Calculated properties

Compound  Case  Functional  Remark  Result
atomic B adsorbed on Si-terminated IrSi(011) (axes b < a < c)  -  rev-vdW-DF2  -  net adsorbate charge (Bader partitioning of the electron density) 0.05 e; work function change upon adsorption at one adsorbate per 1.57 nm² -0.02 eV; highest-frequency harmonic mode of the adsorbate 542 cm^-1
product adduct in the gas-phase ligand-exchange reaction of MoOF4 with AlI3 to give MoOF3I and AlFI2  in the singlet electronic state  PBE0-D3(BJ)//ωB97X-D3(BJ) (ωB97X-V for some structures)  not checked against measurements  ΔH_298 with respect to the isolated reactants -123.4 kJ/mol